DFT results

* missing O atom with 2 H atoms added, near the boundary of amorphous SiO<sub>2</sub> on amorphous InGaZnO<sub>4</sub>, d<sub>int</sub> = 1.6 Å (in a-SiO<sub>2</sub>, from interface #1): hybrid DFT (HSE06) (remark: one site in one model; a nearby site is lower; a lower state of another sort isn't counted; includes a wider rearrangement of the stack; not checked against measurements) passivation energy gain relative to 2 free H atoms (positive = bound), for charge +1 both with and without the added atoms 3.76 eV